* Rb₂LiRuCl₆ in P-3m1, #164: r2SCAN+rVV10 net magnetization 0.00 μB/atom
* MnTi₂S₆ in C2/m, #12: r2SCAN+rVV10 net magnetization 0.00 μB/atom
* SrYCoO4 in C2: r2SCAN+U net magnetization 0.00 μB/atom
* ScV₂Ru₅B₂ in Cmmm, #65: DFT (r2SCAN) net magnetization 0.00 μB/atom
* Sr₂GaTcO₆ in Fm-3m, #225: DFT (r2SCAN) net magnetization 0.20 μB/atom
* NaEuRhH₆ in F-43m, #216: DFT (r2SCAN) net magnetization 0.78 μB/atom
* CoIr₂Al₄ in R-3m, #166: DFT (r2SCAN) net magnetization 0.14 μB/atom
* RbCuPdF₅ in Imma, #74: r2SCAN+U net magnetization 0.00 μB/atom
* Sr4MgV3O12 in I4/mmm: r2SCAN+U net magnetization 0.00 μB/atom
* Yb2Te2S2O13 in P-1: DFT (r2SCAN) net magnetization 0.00 μB/atom
* Sc₂Co₅SiB₂ in P4/mbm, #127: DFT (r2SCAN) net magnetization 0.11 μB/atom
* NaCuTiTeSe₂ in P2₁/m, #11: DFT (r2SCAN) net magnetization 0.00 μB/atom
* NiPt₃ in Pmmn, #59: DFT (r2SCAN) net magnetization 0.46 μB/atom
* Ca₂LaCu₂GaO₇ in Ima2, #46: DFT (r2SCAN) net magnetization 0.00 μB/atom
* C₁₀H₈Cl₄N₂Re in Pc, #7: r2SCAN+rVV10 net magnetization 0.00 μB/atom
* PbMo₃O₆(PO₄)₂ in P2₁/m, #11: r2SCAN+U net magnetization 0.00 μB/atom
* Yb₅O₄(SeO₃)₂Cl₃ in C2/m, #12: DFT (r2SCAN) net magnetization 0.00 μB/atom
* Gd₂(SO₄)₃ in R-3c, #167: DFT (r2SCAN) net magnetization 0.82 μB/atom
* C₂₀H₃₆Cl₂CuN₁₂O₈ in P-1, #2: r2SCAN+rVV10 net magnetization 0.01 μB/atom
* CuTiF₆ in I4/mmm, #139: DFT (r2SCAN) net magnetization 0.12 μB/atom
* LaTiMnGe₂ in I-4m2, #119: DFT (r2SCAN) net magnetization 0.00 μB/atom
* Sc₄NiIn₃ in P4/mmm, #123: DFT (r2SCAN) net magnetization 0.00 μB/atom
* Ti₅Co₄Cu in P4/mmm, #123: DFT (r2SCAN) net magnetization 0.26 μB/atom
* Cs₂NaCrF₆ in R-3m, #166: r2SCAN+U net magnetization 0.30 μB/atom
* Rb₄BiPu₃O₁₂ in P-1, #2: r2SCAN+U net magnetization 0.15 μB/atom
* NaCuAsO₄ in P2₁/c, #14: r2SCAN+U net magnetization 0.00 μB/atom
* C6H4Cl2N2NiS in Pmma: r2SCAN+rVV10 net magnetization 0.00 μB/atom
* AgMnCrCl6 in P-31c: r2SCAN+U net magnetization 0.89 μB/atom
* Tl₂MgNiF₆ in Fm-3m, #225: r2SCAN+U net magnetization 0.00 μB/atom
* U₂VS₆ in P2₁/c, #14: DFT (r2SCAN) net magnetization 0.56 μB/atom
* Mo₂Mn₃Fe in P6₃/mmc, #194: DFT (r2SCAN) net magnetization 0.12 μB/atom
* Pa₆CCl₁₅ in I4mm, #107: r2SCAN+rVV10 net magnetization 0.14 μB/atom